With rev-vdW-DF2, we obtain for the surface reaction CH2CCH2(ads) + O(ads) → CH2CCH(ads) + OH(ads) on Mo(111) a C-H separation at the saddle point for the dissociating bond of 1.52 Å, a H-O separation at the saddle point for the nascent bond of 1.16 Å, a modulus of the imaginary harmonic frequency of the transition structure on a rigid slab of 1032 cm-1, a net Bader charge on the adsorbate in the activated complex of -1.85 e and a zero-point energy correction to the forward activation energy of -0.14 eV.
With rev-vdW-DF2, we obtain for the surface reaction CHCHCH(ads) + O(ads) → CHCHC(ads) + OH(ads) on Rh(211) a C-H separation at the saddle point for the dissociating bond of 1.30 Å, a H-O separation at the saddle point for the nascent bond of 1.39 Å, a modulus of the imaginary harmonic frequency of the transition structure on a rigid slab of 1360 cm-1, a net Bader charge on the adsorbate in the activated complex of -1.07 e and a zero-point energy correction to the forward activation energy of -0.17 eV.
With rev-vdW-DF2, we obtain for the elementary step cyclo[C(CHC)CH(O)CHCHCHCH]* → cyclo[C(CHC)CH(O)CCHCHCH]* + H* on the Ru(10-15) surface a C-H separation at the saddle point for the dissociating bond of 1.63 Å, a modulus of the imaginary harmonic frequency of the transition structure on a rigid slab of 923 cm-1, a net Bader charge on the adsorbate in the activated complex of -1.46 e and a zero-point energy correction to the forward activation energy of -0.14 eV.
Calculations on the decomposition of chemisorbed or physisorbed C2H5 to surface-bound C2H4 and H on Al/Ni-terminated NiAl(110) with rev-vdW-DF2 yield a C-H separation at the saddle point for the dissociating bond of 1.50 Å, a modulus of the imaginary harmonic frequency of the transition structure on a rigid slab of 909 cm-1, a net Bader charge on the adsorbate in the activated complex of -0.39 e and a zero-point energy correction to the forward activation energy of -0.13 eV.
With rev-vdW-DF2, we obtain for scission of HCN* into CN* and H* on γ-TiAl(110) terminated by Al a C-H separation at the saddle point for the dissociating bond of 1.52 Å, a modulus of the imaginary harmonic frequency of the transition structure on a rigid slab of 874 cm-1, a net Bader charge on the adsorbate in the activated complex of -2.45 e and a zero-point energy correction to the forward activation energy of -0.14 eV.
Calculations on the decomposition of chemisorbed or physisorbed CH3N to surface-bound CH2N and H on Ni/Si-terminated NiSi(111) with rev-vdW-DF2 yield a C-H separation at the saddle point for the dissociating bond of 1.65 Å, a modulus of the imaginary harmonic frequency of the transition structure on a rigid slab of 634 cm-1, a net Bader charge on the adsorbate in the activated complex of -1.53 e and a zero-point energy correction to the forward activation energy of -0.15 eV.
Calculations on the reaction Ti(CH3CH(CH3)O)4* → Ti(CH3CH(CH3)O)3(CH3C(CH3)O)* + H* on N/Ti-terminated TiN(100) with rev-vdW-DF2 (remark: the barrier may be too low, as DFT didn't follow the whole path) yield a C-H separation at the saddle point for the dissociating bond of 2.13 Å, a modulus of the imaginary harmonic frequency of the transition structure on a rigid slab of 155 cm-1, a net Bader charge on the adsorbate in the activated complex of -0.78 e and a zero-point energy correction to the forward activation energy of -0.14 eV.
With rev-vdW-DF2, we obtain for H atom transfer from adsorbed CH3N to the Si-terminated C54-TiSi2(111) surface, leaving CH2N* a C-H separation at the saddle point for the dissociating bond of 1.67 Å, a modulus of the imaginary harmonic frequency of the transition structure on a rigid slab of 891 cm-1, a net Bader charge on the adsorbate in the activated complex of -1.68 e and a zero-point energy correction to the forward activation energy of -0.15 eV.
Calculations on the reaction CH3C(CH3)CH3* → CH3C(CH2)CH3* + H* on N-terminated ε-TaN(10-11) with rev-vdW-DF2 yield a C-H separation at the saddle point for the dissociating bond of 1.47 Å, a modulus of the imaginary harmonic frequency of the transition structure on a rigid slab of 703 cm-1, a net Bader charge on the adsorbate in the activated complex of -0.47 e and a zero-point energy correction to the forward activation energy of -0.09 eV.
With rev-vdW-DF2, we obtain for cyclo[CCH2CH2CCHCH2CH2CH]* + O* → cyclo[CCCH2CH2CCHCH2CH2]* + OH* on Ir(211) (remark: a much lower path may exist) a C-H separation at the saddle point for the dissociating bond of 1.35 Å, a H-O separation at the saddle point for the nascent bond of 1.31 Å, a modulus of the imaginary harmonic frequency of the transition structure on a rigid slab of 1318 cm-1, a net Bader charge on the adsorbate in the activated complex of -1.03 e and a zero-point energy correction to the forward activation energy of -0.16 eV.
With rev-vdW-DF2, we obtain for the reaction CH2C* → CHC* + H* on Al/Co-terminated CoAl(110) a C-H separation at the saddle point for the dissociating bond of 1.48 Å, a modulus of the imaginary harmonic frequency of the transition structure on a rigid slab of 783 cm-1, a net Bader charge on the adsorbate in the activated complex of -0.98 e and a zero-point energy correction to the forward activation energy of -0.16 eV.
With rev-vdW-DF2, we obtain for splitting of chemisorbed C2H4 into adsorbed CH2CH and a hydrogen adatom on Si-terminated Mo3Si(110) a C-H separation at the saddle point for the dissociating bond of 1.43 Å, a modulus of the imaginary harmonic frequency of the transition structure on a rigid slab of 752 cm-1, a net Bader charge on the adsorbate in the activated complex of -1.00 e and a zero-point energy correction to the forward activation energy of -0.13 eV.
Calculations on the reaction cyclo[CH2CH2CH2CHCH]* → cyclo[CH2CH2CHCHCH]* + H* on Al-terminated Al3Ta(110) with rev-vdW-DF2 yield a C-H separation at the saddle point for the dissociating bond of 1.60 Å, a modulus of the imaginary harmonic frequency of the transition structure on a rigid slab of 874 cm-1, a net Bader charge on the adsorbate in the activated complex of -1.27 e and a zero-point energy correction to the forward activation energy of -0.21 eV.
With rev-vdW-DF2, we obtain for the reaction CH3CH(CH3)NC(CH3)O* + O* → CH3C(CH3)NC(CH3)O* + OH* on Cu(111) a C-H separation at the saddle point for the dissociating bond of 1.48 Å, a H-O separation at the saddle point for the nascent bond of 1.10 Å, a modulus of the imaginary harmonic frequency of the transition structure on a rigid slab of 659 cm-1, a net Bader charge on the adsorbate in the activated complex of -1.15 e and a zero-point energy correction to the forward activation energy of -0.16 eV.